| crystal | space group | system | theory | remark | result |
|---|---|---|---|---|---|
| am-SiO2 with a surface OH concentration of 4.1 per nm² | - | W atom (in a molecule with no bond to the surface; bonded to 6 Cl) of intact adsorbed WCl6, θ = 0.69 nm⁻² | r2SCAN on r2SCAN+rVV10 geometries | one small patch, and a learned potential made the glass; the surface is metastable, as it has a lower form | Bader effective charge of tungsten in the ground state 2.48 e |
| bare (110)-oriented tungsten surface | - | surface W atom (bonded to 10 W, and to N of the adsorbate; 0.1 Å above the adsorbate-free surface's top heavy atom) beside intact adsorbed HNMe2, θ = 0.88 nm⁻² | r2SCAN on r2SCAN+rVV10 geometries | - | Bader effective charge of tungsten in the ground state 0.23 e; net Bader charge of the core-ionized tungsten atom, core-hole charge included -0.34 e |
| Pd2Si | P-62m | W_Si center, lowest-energy inequivalent site | r²SCAN | - | net Bader charge of tungsten 1.02 e; μ(W) 0 Bohr magnetons; Ω_rel 7.2 Å^3; nearest W–Pd separation 2.55 angstrom; nearest W–Si separation 2.65 angstrom |
| IrSi | Pnma | W_i diffusion, short axis b, intermediate axis a, long axis c | r²SCAN | - | QTAIM (Bader) net atomic charge of W at the saddle point 0.86 e; magnetic moment of W at the transition state 0 Bohr magnetons; V_rel (saddle point) 21.9 Å^3; closest W-Si contact in the saddle-point configuration 2.40 angstrom; closest W-Ir contact in the saddle-point configuration 2.46 angstrom |